* AlRh$_3$ (I4/mmm, tetragonal), (100)-oriented surface, 5.7 Å thin film: BEEF-vdW (remark: doubtful: it includes the strain energy of another functional's geometry) γ$_{surf}$ 2.23 J/m2